DFT results

| Formula | Space group | System | Functional | Remark | Result |
|---|---|---|---|---|---|
| intermetallic LaCo2Ga5 | Immm | (100)-oriented surface, thickness t = 9.9 Å | DFT (r2SCAN) | - | average nearest-neighbor distance 2.436 Å; slab thickness between the outermost nuclei 8.327 Å; shortest interatomic contact 2.262 Å |
| manganese nickel selenide (MnNiSe2) | P-3m1 | (10-10)-oriented surface, thickness t = 12.6 Å | DFT (r2SCAN) | - | average nearest-neighbor distance 2.554 Å; slab thickness between the outermost nuclei 12.19 Å; shortest interatomic contact 2.478 Å |
| vanadium sulfide (VS2) | Cmce | 2D sheet, 3-layer | rev-vdW-DF2 | - | average nearest-neighbor distance 2.348 Å; vertical height h between the lowest and highest atoms 14.76 Å; mean interlayer d-spacing 5.890 Å |
| intermetallic Pd4Au5 | - | (001) thin film, ~12 Å slab cut parallel to {100} of the cubic parent structure, with Ag occupying the outermost Au sites | DFT (PBEsol) | - | average nearest-neighbor distance 2.779 Å; vertical height h between the lowest and highest atoms 10.05 Å; separation between a replacement atom and the closest atom in the rest of the thin film 2.855 Å |
| gallium oxide (GaO) | - | (110) thin film, thickness ≈ 9 Å, In substituted for the outermost Ga | DFT (PBEsol) | - | average nearest-neighbor distance 1.918 Å; vertical height h between the lowest and highest atoms 8.043 Å; separation between a replacement atom and the closest atom in the rest of the thin film 2.122 Å |
| NiSbTe | P2_13 | (001)-oriented surface, thickness t = 9.4 Å | DFT (r2SCAN) | - | average nearest-neighbor distance 2.545 Å; slab thickness between the outermost nuclei 7.899 Å; shortest interatomic contact 2.522 Å |
| Nb3Se2 | I4/mmm | sheet, 1 layer | r2SCAN+D3(BJ) | - | average nearest-neighbor distance 2.710 Å; vertical height h between the lowest and highest atoms 5.561 Å; unit cell dimension a 3.394 Å |
| ordered Ga0.5Al0.5P0.75As0.25 | P3m1 | (11-20)-oriented surface, thickness t = 5.8 Å | hybrid DFT (HSE06) | - | average nearest-neighbor distance 2.345 Å; slab thickness between the outermost nuclei 4.453 Å; shortest interatomic contact 2.299 Å |
| ZrS | P4/nmm | (100) surface, 5.4 Å film | DFT (r2SCAN) | doubtful: the cell's symmetry or starting geometry may have kept it from a lower structure | average nearest-neighbor distance 2.515 Å; slab thickness between the outermost nuclei 3.817 Å; shortest interatomic contact 2.407 Å |
| intermetallic Y2Pd2Au | P4/mbm | (100)-oriented surface, thickness t = 11.1 Å | DFT (r2SCAN) | - | average nearest-neighbor distance 2.831 Å; slab thickness between the outermost nuclei 10.31 Å; shortest interatomic contact 2.703 Å |
| intermetallic Ti3TaW4 | Cmm2 | (010)-oriented surface, thickness t = 9.0 Å | DFT (r2SCAN) | - | average nearest-neighbor distance 2.689 Å; slab thickness between the outermost nuclei 6.935 Å; shortest interatomic contact 2.578 Å |
| InGa2Sb3 | Cmc21 | (010) surface, 11.4 Å film | hybrid DFT (HSE06) | - | average nearest-neighbor distance 2.664 Å; slab thickness between the outermost nuclei 9.832 Å; shortest interatomic contact 2.573 Å |